{"compound": "interstitial H in amorphous In2O3", "system": "180-atom sample no. 7", "method": "r²SCAN + transition-state theory", "remark": "a learned potential made the glass; the activation energy is too high, to judge by measurements", "common logarithm of the defect's diffusion coefficient in cm² s⁻¹, charge state +1, 100 °C": -20.1, "common logarithm of the defect's diffusion coefficient in cm² s⁻¹, charge state +1, 200 °C": -16.3, "common logarithm of the defect's diffusion coefficient in cm² s⁻¹, charge state +1, 300 °C": -13.8}
{"compound": "SiO2 on Si0.75Ge0.25(001) strained to Si", "system": "Ge vacancy (charge 0; 6.3 Å into the Si0.75Ge0.25 from the interface; nearest its centre are Si at 2.0 Å, Si at 2.0 Å and Ge at 2.0 Å) in a stack", "method": "PBEsol on HSE06 geometries", "remark": "atoms' shifts narrowly missed their lab check; one small model of the interface; the alloy is an ordered stand-in", "initial-state contribution to the defect-induced Si 2p binding-energy shift ΔE_B of an individual atom 3.9 Å from the defect center (algebraically largest of 3 distinct shifts at that distance) [eV]": -0.01, "initial-state Si 2p binding energy shift due to the defect, for a single atom 4.3 Å from the defect centre [eV]": -0.09}
{"compound": "4-formula-unit SrTiO₃ perovskite supercell with 1 Y substituted for Ti and 1 F for O", "system": "lowest arrangement found, stress-free, space group P1, pseudocubic axes a ≤ b ≤ c", "method": "LDA", "remark": "the same calculation in r2SCAN+rVV10 missed its lab check; the cell is polar, so this may be a frozen ferroelectric's response; omits the quantum motion that keeps real SrTiO3 non-polar", "fraction of the b-axis ionic permittivity due to the soft mode": 0.14, "proportion of the ionic dielectric response along c arising from the soft phonon": 0.10}
{"compound": "Ruddlesden-Popper phase Sr₅Ti₄O₁₃ with 2 Ca substituted for Sr in a cell of 2 formula units", "system": "lowest arrangement found, stress-free, space group Cc, the ideal Ruddlesden-Popper cell's axes a ≤ b", "method": "LDA", "remark": "not checked against measurements; includes local shifts around the defects", "average polar shift of Ti in the a direction [Å]": 0.022, "average polar displacement of Ti along b [Å]": 0.022, "average polar shift of Ti in the c direction [Å]": 0.004}
{"compound": "α-quartz SiO2", "space_group": "P3221", "system": "interstitial F, net spin 0 μB at charge +1 and 1 μB at charge 0, in a metastable form at charge +1", "method": "DD-r²SCAN", "remark": "the same atoms are lower as another defect", "E(+1/0) - E_VBM [eV]": 1.91, "E_CBM - E(+1/0) [eV]": 8.67}
{"compound": "Al₇BN₈", "space_group": "Cm, #8", "system": "Fe dopant on an Al site (Fe_{Al}), an ordered alloy, on the 4b site with 4 N neighbours at a mean 1.90 Å", "method": "HSE06", "nearest-neighbour Fe–N distance, charge state -2 [Å]": 2.01, "Fe displacement from the ideal lattice site, charge state -2 [Å]": 0.34}
{"compound": "4H-SiC", "system": "B–Al defect pair (B_{Si}–Al_{Si}), 4H polytype, charge -1, spin 1/2, on the hexagonal site of Si and the quasi-cubic site of Si, about Cs symmetry, nucleus: C with 4 Si at 1.88 to 1.90 Å, 2.94 Å from the atom with the most spin, mean of 2 alike", "method": "HSE06", "A(¹³C) principal value (smallest in magnitude) [MHz]": 9.85, "middle principal component of the carbon-13 HFC tensor (ordered by magnitude) [MHz]": 10.1, "largest-magnitude principal value of the ¹³C hyperfine tensor [MHz]": 25.3, "core polarisation term of the ¹³C isotropic HFCC [MHz]": -5.36}
{"compound": "an SnS-type monolayer of SnTe", "system": "in a form that is relaxed from a start with the two planes slid opposite ways, and the metals close together between the chalcogens, on the polar form's lattice", "method": "r²SCAN", "remark": "not checked against measurements", "E − E_polar [meV per 4-atom cell]": 131.56}